DFT results

At the HSE06 on r2SCAN geometries level, a Zn atom (bonded to 4 O; 3.83 Å from the defect) (the lower in coupling of 2 such) at an O vacancy holding two H (charge +2; as one H on metal and a hydroxyl; the missing O was bonded to 3 In and 1 Ga; nearest metals In at 2.1 Å, In at 2.2 Å, Ga at 2.3 Å, In at 2.4 Å and Ga at 3.4 Å) in amorphous-phase InGaZnO4 (remark: such values missed their lab check; a learned potential made the glass) shows a ⁶⁷Zn quadrupolar coupling constant C_Q of 22.8 MHz.